First-principles data

Task: estimate the RPBE + harmonic transition-state theory on rescaled r2SCAN geometries and vibrations result for O migration by the interstitial mechanism in Ti2N [P42/mnm] (in the fastest direction, along [001]) (remark: not checked against measurements; one saddle of the network is mostly a move of host atoms, with an assumed prefactor).
Answer: log10 of the diffusion coefficient in m²/s at 100 °C -12.6, log10 of the diffusion coefficient in m²/s at 400 °C -10.0, log10 of the diffusion coefficient in m²/s at 800 °C -8.8, apparent activation energy of the diffusion coefficient at 400 °C 0.43 eV and log10 of the diffusion pre-exponential factor D0 (m²/s) at 400 °C -6.8

Q: What does r2SCAN+rVV10 + harmonic transition-state theory on rescaled r2SCAN geometries and vibrations give for migration of the N interstitial in cubic nickel monoaluminide (NiAl) [Pm-3m] (remark: not checked against measurements)?
A: The log10 of the diffusion coefficient in m²/s at 100 °C is -13.3, the log10 of the diffusion coefficient in m²/s at 400 °C is -10.4, the log10 of the diffusion coefficient in m²/s at 800 °C is -9.0, the apparent activation energy of the diffusion coefficient at 400 °C is 0.48 eV and the log10 of the diffusion pre-exponential factor D0 (m²/s) at 400 °C is -6.8.

Q: What does RPBE + harmonic transition-state theory on rescaled r2SCAN geometries and vibrations give for migration of the F interstitial in tetragonal iridium oxide (IrO2) [P42/mnm] (slowest axis, ∥ (001) plane) (remark: not checked against measurements; most of the impurity would be trapped at vacancies, so a measured diffusivity would be lower)?
A: The log10 of the diffusion coefficient in m²/s at 100 °C is -30.5, the log10 of the diffusion coefficient in m²/s at 400 °C is -19.6, the log10 of the diffusion coefficient in m²/s at 800 °C is -14.6, the apparent activation energy of the diffusion coefficient at 400 °C is 1.81 eV and the log10 of the diffusion pre-exponential factor D0 (m²/s) at 400 °C is -6.1.

Task: estimate the r2SCAN + harmonic transition-state theory result for migration of the Br interstitial in cubic rhodium (Rh) [Fm-3m] (remark: not checked against measurements; the small cell strains the interstitial, raising its energy; the small cell strains the saddle, raising its energy; most of the impurity would be trapped at vacancies, so a measured diffusivity would be lower).
Answer: log10 of the diffusion coefficient in m²/s at 100 °C -23.1, log10 of the diffusion coefficient in m²/s at 400 °C -15.4, log10 of the diffusion coefficient in m²/s at 800 °C -11.8, apparent activation energy of the diffusion coefficient at 400 °C 1.29 eV and log10 of the diffusion pre-exponential factor D0 (m²/s) at 400 °C -5.7

Task: estimate the r2SCAN+rVV10 + harmonic transition-state theory on rescaled r2SCAN geometries and vibrations result for migration of the C interstitial in orthorhombic iridium monosilicide (IrSi) [Pnma] (parallel to [001], where diffusion is fastest) (remark: not checked against measurements).
Answer: log10 of the diffusion coefficient in m²/s at 100 °C -27.3, log10 of the diffusion coefficient in m²/s at 400 °C -17.8, log10 of the diffusion coefficient in m²/s at 800 °C -13.4, apparent activation energy of the diffusion coefficient at 400 °C 1.58 eV and log10 of the diffusion pre-exponential factor D0 (m²/s) at 400 °C -6.0

Q: What does r2SCAN + harmonic transition-state theory give for migration of the S interstitial in cubic scandium trialuminide (Al3Sc) [Pm-3m] (remark: not checked against measurements; most of the impurity would be trapped at vacancies, so a measured diffusivity would be lower)?
A: The log10 of the diffusion coefficient in m²/s at 100 °C is -19.0, the log10 of the diffusion coefficient in m²/s at 400 °C is -13.7, the log10 of the diffusion coefficient in m²/s at 800 °C is -11.3, the apparent activation energy of the diffusion coefficient at 400 °C is 0.88 eV and the log10 of the diffusion pre-exponential factor D0 (m²/s) at 400 °C is -7.1.

Task: estimate the RPBE + harmonic transition-state theory on rescaled r2SCAN geometries and vibrations result for an additional F atom in a-Ta4N5 (mean across supercells, quantum tunneling not included) (remark: not checked against measurements; a most stable site has a host atom moved to another place, and a lower one may have been missed; an unconverged hop may be higher; for H in metallic glasses such barriers are mostly above the measured ones; a learned potential made the glass; may be off by several orders of magnitude).
Answer: log10 of the diffusion coefficient in m²/s at 25 °C -54.4, log10 of the diffusion coefficient in m²/s at 100 °C -44.8 and log10 of the diffusion coefficient in m²/s at 400 °C -27.9

Task: estimate the r2SCAN+rVV10 + harmonic transition-state theory on rescaled r2SCAN geometries and vibrations result for migration of the H interstitial in cubic tungsten (W) [Im-3m] (excl. tunneling effects) (remark: the same calculation in r2SCAN missed its lab check on activation energies).
Answer: log10 of the diffusion coefficient in m²/s at 100 °C -9.6, log10 of the diffusion coefficient in m²/s at 400 °C -8.3, log10 of the diffusion coefficient in m²/s at 800 °C -7.7, apparent activation energy of the diffusion coefficient at 400 °C 0.22 eV and log10 of the diffusion pre-exponential factor D0 (m²/s) at 400 °C -6.7